Calculations on barium bismuthate in Pm-3m, cubic (4 GPa) with HSE12s yield a computed band gap of 0.00 eV.
Calculations on Sn2Ag3Sb in P4/mmm, tetragonal (at the lattice parameters of Cu3Sn2Sb) with DFT (PBEsol) yield a computed band gap of 0.00 eV.